Computed values

TaTi2C3 (space group No. 62), (203) facet
functional: DFT-r2SCAN
work function: 3.9 eV

CoTa3B3 (space group No. 63), (113) facet
functional: DFT-r2SCAN
work function: 4.6 eV

Pd3CoS4 (space group No. 84), (100) facet
functional: DFT-PBEsol
work function: 5.0 eV

CrMn3Te6 (space group No. 163), (2-1-12) facet
functional: DFT-r2SCAN
work function: 5.0 eV

Ru2O5 (space group C2/c), (100) surface
functional: DFT-r2SCAN
work function: 6.7 eV

PtNi4Co3 (space group No. 123), (201) facet
functional: DFT (LDA)
work function: 5.5 eV

ThMnSi2 (space group Cmcm), (150) surface
functional: DFT-r2SCAN
work function: 3.7 eV

B2 AlCo (space group No. 221), (111) facet
functional: DFT-r2SCAN
work function: 4.4 eV

Be13Si3B6C2 (space group P-4m2), (118) surface
functional: DFT-r2SCAN
work function: 4.8 eV

NiPo (space group No. 129), (101) facet, ISPIN = 1
functional: r²SCAN+rVV10
work function: 4.5 eV

RhRu3 (space group No. 194), (10-10) facet
functional: DFT-r2SCAN
work function: 4.9 eV

Be3RuCo2 (space group No. 12), (101) facet
functional: DFT-r2SCAN
work function: 4.7 eV

GaCoFeNb (space group No. 216), (210) facet
functional: DFT-r2SCAN
work function: 4.2 eV

HfN (space group No. 166), (01-12) facet
functional: DFT-r2SCAN
work function: 3.4 eV
observed: HfN (Fm-3m): work function 3.7 eV

tetragonal CuMnAs, (111) facet
functional: DFT-r2SCAN
work function: 4.4 eV

Ru2FeMnSc2 (space group No. 40), (110) facet
functional: DFT-r2SCAN
work function: 3.5 eV

WTa3 (space group No. 123), (110) facet
functional: DFT-r2SCAN
work function: 4.8 eV

MnFe2 (space group Cmcm), (001) surface
functional: DFT-r2SCAN
work function: 4.6 eV

hexagonal-diamond Ge, (10-12) facet
functional: DFT-r2SCAN
work function: 4.8 eV
observed: Ge (Fd-3m): work function 4.76 eV

full-Heusler AlTiMn2, (210) facet
functional: DFT-r2SCAN
work function: 3.8 eV

CaNbV2N5 (space group Cmcm), (001) surface
functional: DFT-r2SCAN
work function: 2.4 eV

Hg2AuIrRh2Y2 (space group No. 47), (011) facet
functional: r²SCAN+rVV10
work function: 4.0 eV

NbO-type MoN, (310) facet
functional: DFT-r2SCAN
work function: 4.0 eV
observed: MoN (phase not stated): work function 5.33 eV (capacitor top electrode material)

Mn3Al10 (space group P63/mmc), (10-10) surface
functional: DFT-r2SCAN
work function: 4.5 eV